With harmonic transition-state theory on rev-vdW-DF2, we obtain for CCC(C)CCHC(C)O* dissociation into CCC(C)CCHCO* and C* on Ru(10-11) (remark: this method missed its lab check on barriers) a log10 of the forward rate constant in s⁻¹ at 200 °C of 4.3, a log10 of the forward rate constant in s⁻¹ at 300 °C of 5.9, a log10 of the forward rate constant in s⁻¹ at 400 °C of 7.0 and a log10(k_rev/s⁻¹) at 300 °C, per site at unit coverages of 1.0. With harmonic transition-state theory on r²SCAN+rVV10//rev-vdW-DF2, we obtain for MoO2(NH3)Cl* dissociation to MoO2Cl* + NH3* on β-Mo2N(001) (Mo/N termination) (remark: the same calculation in rev-vdW-DF2 missed its lab check on barriers; DFT didn't follow the whole path) a log10 of the forward rate constant in s⁻¹ at 200 °C of 11.4, a log10 of the forward rate constant in s⁻¹ at 300 °C of 11.5 and a log10 of the forward rate constant in s⁻¹ at 400 °C of 11.7. Calculations on the reaction CH2CH* + O* → CH2C* + OH* on Mo(321) with harmonic transition-state theory on optB88-vdW//rev-vdW-DF2 (remark: the same calculation in rev-vdW-DF2 missed its lab check on barriers) yield a log10 of the forward rate constant in s⁻¹ at 200 °C, per site at unit coverages of 1.4, a log10 of the forward rate constant in s⁻¹ at 300 °C, per site at unit coverages of 3.5, a log10 of the forward rate constant in s⁻¹ at 400 °C, per site at unit coverages of 5.0 and a log10(k_rev/s⁻¹) at 300 °C, per site at unit coverages of 5.2. Calculations on the reaction Rh(C2H4)2* → Rh(C2H4)* + C2H4* on Rh(211) with harmonic transition-state theory on RPBE//rev-vdW-DF2 (remark: a pose with a barely broken bond is lower; the barrier may be too low, as DFT didn't follow the whole path; an earlier saddle may be higher) yield a log10 of the forward rate constant in s⁻¹ at 200 °C of 7.1, a log10 of the forward rate constant in s⁻¹ at 300 °C of 8.1 and a log10 of the forward rate constant in s⁻¹ at 400 °C of 8.7. With harmonic transition-state theory on optB88-vdW//rev-vdW-DF2, we obtain for H transfer from adsorbed H2O to the Ni/Si-terminated NiSi(010) surface (unit cell with b < a < c) to give OH* and H* (remark: the same calculation in rev-vdW-DF2 missed its lab check on barriers) a log10 of the forward rate constant in s⁻¹ at 200 °C of 12.5, a log10 of the forward rate constant in s⁻¹ at 300 °C of 12.5, a log10 of the forward rate constant in s⁻¹ at 400 °C of 12.6, a log10(k_rev/s⁻¹) at 300 °C, per site at unit coverages of 1.9 and a log10 of the probability of reaction per surface impingement from the gas at 300 °C of 0.0. With harmonic transition-state theory on optB88-vdW//rev-vdW-DF2, we obtain for the reaction AlHCl* → AlH* + Cl* on Cu(111) (remark: the same calculation in rev-vdW-DF2 missed its lab check on barriers) a log10 of the forward rate constant in s⁻¹ at 200 °C of 7.8, a log10 of the forward rate constant in s⁻¹ at 300 °C of 8.6, a log10 of the forward rate constant in s⁻¹ at 400 °C of 9.2 and a log10(k_rev/s⁻¹) at 300 °C, per site at unit coverages of 12.1. Calculations on the reaction RuH2(PF3)2* → RuH2(PF3)* + PF3* on Ru/Si-terminated CsCl-type RuSi(110) with harmonic transition-state theory on RPBE//rev-vdW-DF2 (remark: the barrier may be too low, as DFT didn't follow the whole path) yield a log10 of the forward rate constant in s⁻¹ at 200 °C of 0.8, a log10 of the forward rate constant in s⁻¹ at 300 °C of 2.8, a log10 of the forward rate constant in s⁻¹ at 400 °C of 4.2 and a log10(k_rev/s⁻¹) at 300 °C, per site at unit coverages of 3.2. Calculations on SiH3Cl(ads) → SiH2Cl(ads) + H(ads) on the W(110) surface with harmonic transition-state theory on r²SCAN+rVV10//rev-vdW-DF2 (remark: the same calculation in rev-vdW-DF2 missed its lab check on barriers; it probably has a faster way to split) yield a log10 of the forward rate constant in s⁻¹ at 200 °C of 12.8, a log10 of the forward rate constant in s⁻¹ at 300 °C of 12.9, a log10 of the forward rate constant in s⁻¹ at 400 °C of 12.9, a log10(k_rev/s⁻¹) at 300 °C, per site at unit coverages of 9.0 and a log10 of the probability of reaction per surface impingement from the gas at 300 °C of 0.0. Calculations on the reaction Al(acac)(CH3)* → Al(CH3)* + acac* on Al/Co-terminated CoAl(110) (acac: acetylacetonate) with harmonic transition-state theory on rev-vdW-DF2 (remark: this method missed its lab check on barriers; the program warned about an electronic state; the saddle has no imaginary mode on a rigid slab; DFT didn't follow the whole path) yield a log10 of the forward rate constant in s⁻¹ at 200 °C of 5.0, a log10 of the forward rate constant in s⁻¹ at 300 °C of 6.5 and a log10 of the forward rate constant in s⁻¹ at 400 °C of 7.6. With harmonic transition-state theory on rev-vdW-DF2, we obtain for the reaction CH3N(CH3)CH2CN(CH3)CH3* → CH3N(CH3)CCH2* + N(CH3)2* on Al/Ni-terminated NiAl(110) (remark: this method missed its lab check on barriers) a log10 of the forward rate constant in s⁻¹ at 200 °C of 8.1, a log10 of the forward rate constant in s⁻¹ at 300 °C of 9.2, a log10 of the forward rate constant in s⁻¹ at 400 °C of 10.0 and a log10(k_rev/s⁻¹) at 300 °C, per site at unit coverages of 6.9. Calculations on the reaction ring-C6* → chain-C6* on Ir(111) (chain-C6: a chain of bare carbon atoms, ring-C6: a ring of bare carbon atoms) with harmonic transition-state theory on rev-vdW-DF2 (remark: this method missed its lab check on barriers) yield a log10 of the forward rate constant in s⁻¹ at 200 °C of -1.0, a log10 of the forward rate constant in s⁻¹ at 300 °C of 1.6, a log10 of the forward rate constant in s⁻¹ at 400 °C of 3.5 and a log10 of the reverse rate coefficient in s⁻¹ at 300 °C of 0.9. Calculations on the reaction O2* → 2 O* on Al/Ir-terminated IrAl(110) with harmonic transition-state theory on RPBE//rev-vdW-DF2 (remark: it probably has a faster way to split; the saddle is mainly another motion than the bond's breaking) yield a log10 of the forward rate constant in s⁻¹ at 200 °C of 12.1, a log10 of the forward rate constant in s⁻¹ at 300 °C of 12.2, a log10 of the forward rate constant in s⁻¹ at 400 °C of 12.3, a log10(k_rev/s⁻¹) at 300 °C, per site at unit coverages of -22.7 and a log10 of the probability of reaction per surface impingement from the gas at 300 °C of -0.4. Calculations on the reaction CH3CCH3* → CH3CCH2* + H* on Si/Ti-terminated C54-TiSi2(131) (axes a < b < c) with harmonic transition-state theory on RPBE//rev-vdW-DF2 yield a log10 of the forward rate constant in s⁻¹ at 200 °C of 9.1, a log10 of the forward rate constant in s⁻¹ at 300 °C of 9.8, a log10 of the forward rate constant in s⁻¹ at 400 °C of 10.3 and a log10(k_rev/s⁻¹) at 300 °C, per site at unit coverages of 10.8. With harmonic transition-state theory on optB88-vdW//rev-vdW-DF2, we obtain for SiClI(ads) → SiCl(ads) + I(ads) on Si-terminated tetragonal WSi2(112) (remark: the same calculation in rev-vdW-DF2 missed its lab check on barriers; the saddle is mainly another motion than the bond's breaking) a log10 of the forward rate constant in s⁻¹ at 200 °C of 11.4, a log10 of the forward rate constant in s⁻¹ at 300 °C of 11.6, a log10 of the forward rate constant in s⁻¹ at 400 °C of 11.7 and a log10(k_rev/s⁻¹) at 300 °C, per site at unit coverages of 9.2. With harmonic transition-state theory on r²SCAN+rVV10//rev-vdW-DF2, we obtain for the reaction Mo(N(CH3)2)* → Mo* + N(CH3)2* on Si-terminated hexagonal MoSi2(10-11) (remark: the same calculation in rev-vdW-DF2 missed its lab check on barriers; the saddle has no imaginary mode on a rigid slab) a log10 of the forward rate constant in s⁻¹ at 200 °C of 2.7, a log10 of the forward rate constant in s⁻¹ at 300 °C of 4.4, a log10 of the forward rate constant in s⁻¹ at 400 °C of 5.5 and a log10(k_rev/s⁻¹) at 300 °C, per site at unit coverages of 11.0.